Computed values

Compound; Space group; Case; Theory; Computed E_g^dir [eV]
half-Heusler TiPtSn; F-43m; -; PBE0; 2.834
ordered Sn0.5Ge0.5O2; P-3m1, no. 164; biaxially strained by +2% in the (0001) plane; LDA; 1.825
ordered Ge1.5Si1.5N4; Cc, no. 9; -; GLLB-SC; 5.302
AlAsGaP; R3m, no. 160; -; LDA (VWN); 1.139